First-principles data

r2SCAN+rVV10 gives GaN(0001) with NH<sub>2</sub> on three of every four top Ga atoms and NH<sub>3</sub> on the fourth, with adsorbed SiH<sub>3</sub>(NiPr<sub>2</sub>) (not dissociated, surface concentration 0.95E14 cm-2) (remark: the slab has an unscreened polarization field) an energy cost of deforming the surface to its adsorbed geometry of 0.00 eV, an adsorbate distortion energy of 0.01 eV, an interaction energy of the strained adsorbate and surface in the distortion/interaction analysis of -0.56 eV and a non-local dispersion part of the adsorption energy of -0.40 eV.
r2SCAN+rVV10 gives trifluoroacetylacetone (enol) adsorbed on bare monoclinic ZrO2(-111) (coverage 0.75 per nm², intact) (remark: at best metastable, as a reacted form is lower in r2SCAN+rVV10) an energy cost of deforming the surface to its adsorbed geometry of 1.70 eV, an adsorbate distortion energy of 2.45 eV, an interaction energy of the strained adsorbate and surface in the distortion/interaction analysis of -6.45 eV and a non-local dispersion part of the adsorption energy of -0.66 eV.
r2SCAN+rVV10 gives Mo(CO)6 on the Ti-ended clean TiN(111) slab (associative (non-dissociative) adsorption at 1.08 nm⁻²) (remark: the slab's magnetism is unchecked; the slab's magnetism is probably much exaggerated) an energy cost of deforming the surface to its adsorbed geometry of 2.24 eV, an adsorbate distortion energy of 14.43 eV, an interaction energy of the strained adsorbate and surface in the distortion/interaction analysis of -26.72 eV and a non-local dispersion part of the adsorption energy of -1.04 eV.
r2SCAN+rVV10 gives aniline adsorbed on α-cristobalite SiO2(101) with 4.9 Cl per nm² (not dissociated, surface concentration 0.61E14 cm-2) an energy cost of deforming the surface to its adsorbed geometry of 0.03 eV, an adsorbate distortion energy of 0.00 eV, an interaction energy of the strained adsorbate and surface in the distortion/interaction analysis of -0.45 eV and a non-local dispersion part of the adsorption energy of -0.28 eV.
r2SCAN+rVV10 gives C2H4 adsorbed on bare Si0.5Ge0.5(100), with buckled dimers (p(2×2)) (coverage 0.82 per nm², intact) (remark: one random arrangement of the alloy) an energy cost of deforming the surface to its adsorbed geometry of 0.54 eV, an adsorbate distortion energy of 2.36 eV, an interaction energy of the strained adsorbate and surface in the distortion/interaction analysis of -4.71 eV, a non-local dispersion part of the adsorption energy of -0.17 eV, a ZPE change on adsorption of 0.06 eV and a highest normal-mode wavenumber of the adsorbate in the harmonic approximation of 3115 cm^-1.
r2SCAN+rVV10 predicts that ZrCl<sub>4</sub> adsorbed on a bare IrO<sub>2</sub>(110) slab (not dissociated, surface concentration 0.83E14 cm-2) (remark: partly dissociated, with a bond stretched by over 18%; the thin slab distorts; at best metastable, as a reacted form is lower in r2SCAN+rVV10) has an energy cost of deforming the surface to its adsorbed geometry of 0.70 eV, an adsorbate distortion energy of 4.03 eV, an interaction energy of the strained adsorbate and surface in the distortion/interaction analysis of -9.36 eV, a non-local dispersion part of the adsorption energy of -0.71 eV, a ZPE change on adsorption of 0.04 eV and a highest normal-mode wavenumber of the adsorbate in the harmonic approximation of 388 cm^-1.
r2SCAN+rVV10 gives acetic acid adsorbed on chlorinated α-Al2O3(0001), with 5.1 terminal Cl and 5.1 bridging OH per nm² (coverage 0.73 per nm², intact) an energy cost of deforming the surface to its adsorbed geometry of 1.00 eV, an adsorbate distortion energy of 0.21 eV, an interaction energy of the strained adsorbate and surface in the distortion/interaction analysis of -2.38 eV and a non-local dispersion part of the adsorption energy of -0.32 eV.
r2SCAN+rVV10 predicts that acetylacetone (enol) adsorbed on AlN(0001), with OH on three in four of the top Al atoms and H2O on the rest (not dissociated, surface concentration 1.00E14 cm-2) (remark: the slab has an unscreened polarization field; the surface is metastable, as it has a lower form) has an energy cost of deforming the surface to its adsorbed geometry of 0.07 eV, an adsorbate distortion energy of 0.01 eV, an interaction energy of the strained adsorbate and surface in the distortion/interaction analysis of -0.75 eV and a non-local dispersion part of the adsorption energy of -0.35 eV.
r2SCAN+rVV10 predicts that ZrCp(NMe2)3 adsorbed on fluorinated β-Ga2O3(010), with 2.9 terminal F and 8.7 bridging F per nm² (coverage 0.73 per nm², intact) (remark: the surface is metastable, as it has a lower form; a bond of the surface opens) has an energy cost of deforming the surface to its adsorbed geometry of 2.80 eV, an adsorbate distortion energy of 2.18 eV, an interaction energy of the strained adsorbate and surface in the distortion/interaction analysis of -8.45 eV and a non-local dispersion part of the adsorption energy of -1.01 eV.
r2SCAN+rVV10 gives H<sub>2</sub> on the bare palladium (111) surface (not dissociated, surface concentration 0.95E14 cm-2) (remark: at best metastable, as a reacted form is lower in r2SCAN+rVV10) an energy cost of deforming the surface to its adsorbed geometry of 0.03 eV, an adsorbate distortion energy of 0.20 eV, an interaction energy of the strained adsorbate and surface in the distortion/interaction analysis of -0.61 eV, a non-local dispersion part of the adsorption energy of -0.08 eV, a ZPE change on adsorption of 0.07 eV and a highest normal-mode wavenumber of the adsorbate in the harmonic approximation of 2856 cm^-1.
r2SCAN+rVV10 predicts that NH<sub>2</sub> adsorbed on a bare RuO<sub>2</sub>(110) slab (not dissociated, surface concentration 0.85E14 cm-2) (remark: the slab's magnetism is unchecked; the slab's magnetism is probably much exaggerated) has an energy cost of deforming the surface to its adsorbed geometry of 0.30 eV, an adsorbate distortion energy of 0.06 eV, an interaction energy of the strained adsorbate and surface in the distortion/interaction analysis of -2.93 eV, a non-local dispersion part of the adsorption energy of -0.17 eV, a ZPE change on adsorption of 0.17 eV and a highest normal-mode wavenumber of the adsorbate in the harmonic approximation of 3574 cm^-1.
r2SCAN+rVV10 gives WCl5 adsorbed on fluorinated wurtzite ZnO(10-10), with 11.9 F per nm² (coverage 0.75 per nm², intact) (remark: partly dissociated, with a bond stretched by over 18%; the surface is metastable, as it has a lower form; at best metastable, as a reacted form is lower in r2SCAN+rVV10; a bond of the surface opens) an energy cost of deforming the surface to its adsorbed geometry of 4.24 eV, an adsorbate distortion energy of 2.35 eV, an interaction energy of the strained adsorbate and surface in the distortion/interaction analysis of -8.85 eV, a non-local dispersion part of the adsorption energy of -0.83 eV, a ZPE change on adsorption of 0.04 eV and a highest normal-mode wavenumber of the adsorbate in the harmonic approximation of 396 cm^-1.
r2SCAN+rVV10 predicts that acetic acid adsorbed on fluorinated anatase TiO2(001), with 4.7 terminal F per nm² (not dissociated, surface concentration 0.78E14 cm-2) (remark: the real surface's reconstruction is left out) has an energy cost of deforming the surface to its adsorbed geometry of 0.88 eV, an adsorbate distortion energy of 0.20 eV, an interaction energy of the strained adsorbate and surface in the distortion/interaction analysis of -2.53 eV and a non-local dispersion part of the adsorption energy of -0.30 eV.
r2SCAN+rVV10 predicts that SiF<sub>4</sub> adsorbed on Ge(100)-(2×1) with one OH and one H per dimer, all OH on the same side of the row (not dissociated, surface concentration 0.78E14 cm-2) has an energy cost of deforming the surface to its adsorbed geometry of 0.24 eV, an adsorbate distortion energy of 1.41 eV, an interaction energy of the strained adsorbate and surface in the distortion/interaction analysis of -2.34 eV, a non-local dispersion part of the adsorption energy of -0.25 eV, a ZPE change on adsorption of 0.02 eV and a highest normal-mode wavenumber of the adsorbate in the harmonic approximation of 963 cm^-1.
r2SCAN+rVV10 predicts that methanol on the bare InAs(110) surface (not dissociated, surface concentration 0.64E14 cm-2) has an energy cost of deforming the surface to its adsorbed geometry of 0.07 eV, an adsorbate distortion energy of 0.02 eV, an interaction energy of the strained adsorbate and surface in the distortion/interaction analysis of -1.02 eV, a non-local dispersion part of the adsorption energy of -0.16 eV, a ZPE change on adsorption of 0.04 eV and a highest normal-mode wavenumber of the adsorbate in the harmonic approximation of 3509 cm^-1.
r2SCAN+rVV10 predicts that Hf(NMe2)4 adsorbed on bare rutile GeO2(110) (not dissociated, surface concentration 0.93E14 cm-2) (remark: at best metastable, as a reacted form is lower in r2SCAN+rVV10) has an energy cost of deforming the surface to its adsorbed geometry of 0.82 eV, an adsorbate distortion energy of 2.24 eV, an interaction energy of the strained adsorbate and surface in the distortion/interaction analysis of -5.52 eV and a non-local dispersion part of the adsorption energy of -1.09 eV.
r2SCAN+rVV10 predicts that XeF<sub>2</sub>/hydroxylated m-HfO<sub>2</sub>(001), bridging OH density 7.6 nm⁻² (not dissociated, surface concentration 0.95E14 cm-2) (remark: at best metastable, as a reacted form is lower in r2SCAN+rVV10) has an energy cost of deforming the surface to its adsorbed geometry of 0.20 eV, an adsorbate distortion energy of 0.07 eV, an interaction energy of the strained adsorbate and surface in the distortion/interaction analysis of -1.08 eV, a non-local dispersion part of the adsorption energy of -0.27 eV, a ZPE change on adsorption of 0.02 eV and a highest normal-mode wavenumber of the adsorbate in the harmonic approximation of 547 cm^-1.
r2SCAN+rVV10 predicts that Ti(NMe2)4 adsorbed on Si(110), with one H on each top Si atom (coverage 0.80 per nm², intact) has an energy cost of deforming the surface to its adsorbed geometry of 0.01 eV, an adsorbate distortion energy of 0.04 eV, an interaction energy of the strained adsorbate and surface in the distortion/interaction analysis of -0.59 eV and a non-local dispersion part of the adsorption energy of -0.45 eV.
r2SCAN+rVV10 gives Cl2 adsorbed on bare bixbyite Y2O3(111) (coverage 0.52 per nm², intact) (remark: at best metastable, as a reacted form is lower in r2SCAN+rVV10) an energy cost of deforming the surface to its adsorbed geometry of 0.21 eV, an adsorbate distortion energy of 0.34 eV, an interaction energy of the strained adsorbate and surface in the distortion/interaction analysis of -1.57 eV, a non-local dispersion part of the adsorption energy of -0.16 eV, a ZPE change on adsorption of 0.02 eV and a highest normal-mode wavenumber of the adsorbate in the harmonic approximation of 339 cm^-1.
r2SCAN+rVV10 predicts that B<sub>2</sub>H<sub>6</sub> adsorbed on a bare In<sub>0.5</sub>Ga<sub>0.5</sub>As(110) slab (not dissociated, surface concentration 0.69E14 cm-2) (remark: the alloy is an ordered stand-in) has an energy cost of deforming the surface to its adsorbed geometry of 0.01 eV, an adsorbate distortion energy of 0.01 eV, an interaction energy of the strained adsorbate and surface in the distortion/interaction analysis of -0.36 eV and a non-local dispersion part of the adsorption energy of -0.18 eV.
r2SCAN+rVV10 gives CO adsorbed on graphite(0001) (coverage 0.77 per nm², intact) an energy cost of deforming the surface to its adsorbed geometry of 0.00 eV, an adsorbate distortion energy of 0.00 eV, an interaction energy of the strained adsorbate and surface in the distortion/interaction analysis of -0.14 eV, a non-local dispersion part of the adsorption energy of -0.09 eV, a ZPE change on adsorption of 0.01 eV and a highest normal-mode wavenumber of the adsorbate in the harmonic approximation of 2182 cm^-1.
r2SCAN+rVV10 predicts that EtOH adsorbed on a free monolayer of MoSe2 (not dissociated, surface concentration 0.66E14 cm-2) has an energy cost of deforming the surface to its adsorbed geometry of 0.00 eV, an adsorbate distortion energy of 0.00 eV, an interaction energy of the strained adsorbate and surface in the distortion/interaction analysis of -0.29 eV and a non-local dispersion part of the adsorption energy of -0.19 eV.
r2SCAN+rVV10 predicts that SiHMe3 adsorbed on bare GaAs(110) (not dissociated, surface concentration 0.74E14 cm-2) has an energy cost of deforming the surface to its adsorbed geometry of 0.07 eV, an adsorbate distortion energy of 0.06 eV, an interaction energy of the strained adsorbate and surface in the distortion/interaction analysis of -0.82 eV and a non-local dispersion part of the adsorption energy of -0.29 eV.
r2SCAN+rVV10 gives CoCp2 adsorbed on bare W(110) (not dissociated, surface concentration 0.88E14 cm-2) (remark: partly dissociated, with a bond stretched by over 18%) an energy cost of deforming the surface to its adsorbed geometry of 0.57 eV, an adsorbate distortion energy of 7.88 eV and an interaction energy of the strained adsorbate and surface in the distortion/interaction analysis of -13.49 eV.
r2SCAN+rVV10 predicts that TDMAZ adsorbed on the bare Pt(111) surface (not dissociated, surface concentration 0.94E14 cm-2) has an energy cost of deforming the surface to its adsorbed geometry of 0.27 eV, an adsorbate distortion energy of 2.83 eV, an interaction energy of the strained adsorbate and surface in the distortion/interaction analysis of -7.40 eV and a non-local dispersion part of the adsorption energy of -1.45 eV.
r2SCAN+rVV10 gives a freestanding WSe<sub>2</sub> monolayer with adsorbed SiHCl<sub>3</sub> (not dissociated, surface concentration 0.66E14 cm-2) an energy cost of deforming the surface to its adsorbed geometry of 0.00 eV, an adsorbate distortion energy of 0.00 eV, an interaction energy of the strained adsorbate and surface in the distortion/interaction analysis of -0.37 eV, a non-local dispersion part of the adsorption energy of -0.29 eV, a ZPE change on adsorption of 0.01 eV and a highest normal-mode wavenumber of the adsorbate in the harmonic approximation of 2300 cm^-1.
r2SCAN+rVV10 gives Si<sub>2</sub>H<sub>6</sub> on the bare copper (100) surface (not dissociated, surface concentration 0.99E14 cm-2) (remark: at best metastable, as a reacted form is lower in r2SCAN+rVV10) an energy cost of deforming the surface to its adsorbed geometry of 0.14 eV, an adsorbate distortion energy of 2.69 eV, an interaction energy of the strained adsorbate and surface in the distortion/interaction analysis of -4.07 eV and a non-local dispersion part of the adsorption energy of -0.45 eV.
r2SCAN+rVV10 gives acetylacetone (enol) adsorbed on amorphous Ta2O5 with 4.7 OH per nm² (not dissociated, surface concentration 0.79E14 cm-2) (remark: one small patch, and a learned potential made the glass; the surface is metastable, as it has a lower form) an energy cost of deforming the surface to its adsorbed geometry of 0.30 eV, an adsorbate distortion energy of 0.04 eV, an interaction energy of the strained adsorbate and surface in the distortion/interaction analysis of -1.69 eV and a non-local dispersion part of the adsorption energy of -0.60 eV.